DFT results

Task: estimate the TASK result for orthorhombic C$_{6}$H$_{6}$O$_{7}$ [P2$_{1}$2$_{1}$2$_{1}$] (at 1 gigapascals).
Answer: computed E$_{g}$ (direct) 5.388 eV